Calculated properties

Crystal & Space group & Functional & Bulk elastic modulus [GPa] \\
\hline
Zr₃S₃Se₂Te & P3m1 & rVV10 & 35 \\